Calculated properties

formula  space group  system  method  remark  highest Γ-point phonon frequency [cm-1]
ZnPbSn2P3Sb  P1  +1% biaxial strain in the (100) plane  PET-OMAD-S (machine-learned potential)  without LO-TO splitting  323
Ge₄SSeTe₂  R3m, #160  -0.5% (0001) biaxial strain  DFT (r2SCAN)  without LO-TO splitting  242
CdHg₄Zn₃Te₈ (cadmium mercury zinc telluride)  P3m1, #156  -  Stillinger-Weber (force field)  without LO-TO splitting  268
HgAu₂SiSSe₃  Cm, #8  -  PET-OMAD-S (machine-learned potential)  without LO-TO splitting  489
layered NbLiO₂  -  under uniaxial strain of -2% in the [11-20] direction  DFT-PBEsol  without LO-TO splitting  714
Mg-Zr-Ni compound MgZrNi₂  Fm-3m, #225  [001]–[110] shear strain: +0.75%  EAM (force field)  without LO-TO splitting  356
1T-TaSe2  P-3m1  +1.6% uniaxial strain along [11-20], other dimensions held  rev-vdW-DF2  without LO-TO splitting  255
Sn₂Cs₂Cl₅I  Amm2, #38  -  hybrid DFT (HSE06)  without LO-TO splitting  259
InAl₄P₃Se₃  Pmm2, #25  in the Al₄GaP₃Se₃ lattice  r²SCAN+D3(BJ)-ATM  without LO-TO splitting  485
ZnCdI4  P2221  -  PET-MAD-S 1.6 (machine-learned potential)  without LO-TO splitting  188
AlBP₂  R3m, #160  under 6 GPa pressure  PET-OMat-S+D3(BJ) (machine-learned potential)  without LO-TO splitting  750
HfW₂Si₂C₅  P3m1, #156  -  DFT (r2SCAN)  without LO-TO splitting  836